SSn$_2$Te$_3$ (No. 8) (-3% biaxial strain in the (010) plane) was studied in LAK, where its density of states within about 0.4 eV of the Fermi level equals 0.349 states/eV per atom.

CCo$_2$SW$_2$ (No. 31) (+1% uniaxial strain along [010]) was studied in PBE, where its density of states within about 0.4 eV of the Fermi level equals 0.619 states/eV per atom, its energy relative to the unstrained cell equals -0.082 meV/atom and its uniaxial stress, positive in tension equals 0.198 GPa.

Within PBE, Co$_3$Pd (No. 44) (no spin) (remark: doubtful) is found to have a density of states within about 0.4 eV of the Fermi level of 2.674 states/eV per atom and an energy relative to the ferromagnetic start of 357.1 meV per Co atom.

AsNb$_3$P$_2$ (No. 8) (Cm order with 25% unlike pairs) was studied in PBEsol, where its density of states within about 0.4 eV of the Fermi level equals 0.286 states/eV per atom.

Within PBEsol, W3AlC2 (P63/mmc) is found to have a density of states within about 0.4 eV of the Fermi level of 0.637 states/eV per atom.

Cr$_3$Mn$_3$O$_8$ (No. 166) was studied in r2SCAN (remark: not the ground state), where its density of states within about 0.4 eV of the Fermi level equals 0.171 states/eV per atom, its spin polarisation near the Fermi level equals 99.99 % and its largest spin moment on one atom equals 3.973 μB.

Within SCAN, Co$_9$Mg$_5$P$_7$ (No. 174) (-2% uniaxial strain along [0001]) is found to have a density of states within about 0.4 eV of the Fermi level of 0.597 states/eV per atom.

AlC$_3$TaZr (No. 5) was studied in LDA, where its density of states within about 0.4 eV of the Fermi level equals 0.190 states/eV per atom.